We ran DFT-PBEsol on O substituting for N (site 6 of 8) in monoclinic ordered Si$_{0.5}$Ge$_{2.5}$N$_{4}$ [Cc] (site fraction 1/16) and found that its lattice constant a is 8.220 Å, its lattice constant b is 14.10 Å, its lattice constant c is 5.954 Å, its mean distance from the doped site to its 3 nearest neighbours is 1.919 Å and its change in volume per atom is 1.917 %.

When the (110) facet of B2 NiAl (12.1 Å thick film) is calculated with optB86b-vdW (remark: doubtful: it includes the strain energy of another functional's geometry), the surface energy is 1.82 J/m².

When tetragonal ordered K$_{0.75}$Na$_{0.25}$Ta$_{0.5}$Nb$_{0.5}$O$_{3}$ [P$\bar{4}$m2] is calculated with DFT-PBE (remark: doubtful: the cell and its end members may not have kept one structure), the energy of mixing from K2TaNbO6 and Na2TaNbO6 in the Fm-3m structure is -0.082 meV/atom.

When Ni substituting for Cu in trigonal CoCuAl$_{3}$ [P3m1] (site fraction 1/6) is calculated with DFT-PBE (remark: doubtful: it includes the strain energy of another functional's geometry), the substitution energy is -0.68 eV.